DFT results

- gallium nitride, (Sn(Ga) + Cd(Ga)) complex, charge +1, spin 1/2, about Cs symmetry, nucleus: Ga with 4 N at 1.94 to 1.95 Å, 4.35 Å from the atom with the most spin, mean of 2 alike: HSE06 (remark: the isotropic part lacks core polarization) A_iso(⁶⁹Ga) -13.0 MHz, b(⁶⁹Ga) (axial hf term, A∥ = a + 2b) 0.85 MHz
- β-gallium oxide (C2/m, #12), (Oᵢ + Ge(Ga)) complex, charge 0, spin 1/2, on the Ga site with 4 O at a mean 1.84 Å, about C1 symmetry, nucleus: Ga with 5 O at 1.86 to 1.99 Å, 1.99 Å from the atom with the most spin: HSE06 (remark: this charge is never the stable one; the isotropic part lacks core polarization) A_iso(⁶⁹Ga) -52.3 MHz, b(⁶⁹Ga) (axial hf term, A∥ = a + 2b) 2.08 MHz
- zinc-blende GaAs (F-43m), As on Ga's site next to O on As's site, charge 0, spin 1/2, about C3v symmetry, nucleus: Ga with 4 As at 2.45 to 2.46 Å, 11.96 Å from the atom with the most spin, mean of 3 alike: DD-PBE0 on HSE06 geometries (remark: this charge is never the stable one; the cell is far too small for this state; rough, as it's sensitive to the k-mesh; the isotropic part lacks core polarization) A_iso(⁶⁹Ga) 60.3 MHz, b(⁶⁹Ga) (axial hf term, A∥ = a + 2b) 0.52 MHz